DFT results

When the point defect v(Pt)× (site 1 of 4) in Pt₉Cu₂In [P4/mmm] (24-atom cell, μi = μi(pure element)) is calculated with AM05 (remark: doubtful: it includes the strain energy of another functional's geometry), the E_form is 1.32 eV.
When the point defect v(Cs)× (site 2 of 2) in Cs₂BrClF₂ [I4mm] (30-atom cell, μi = μi(pure element)) is calculated with AM05 (remark: doubtful: it includes the strain energy of another functional's geometry), the E_form is 5.44 eV.